According to PET-MAD-S 1.6 (machine-learned potential), a neutral missing zinc atom in Ga$_2$Zn$_2$Ca$_2$Sr (space group #166) (28-atom supercell, elemental reference states) has a formation energy of 1.12 eV.

According to r²SCAN, a neutral chromium antisite on the copper site in copper chromium disulfide (space group #160) (28-atom supercell, elemental reference states) (remark: doubtful: it includes the strain energy of another functional's geometry) has a formation energy of 0.76 eV.

At the r²SCAN level, a neutral missing vanadium atom (site 1 of 2) in Na$_2$SVO$_4$F$_3$ (space group #2) (44-atom supercell, elemental reference states) shows a formation energy of 7.61 eV.

According to PET-OMat-S (machine-learned potential), neutral hydrogen in an interstitial position in Cr$_2$SrAs$_2$ (space group #139) (25-atom supercell, elemental reference states) (remark: not the ground state) has a formation energy of 0.21 eV.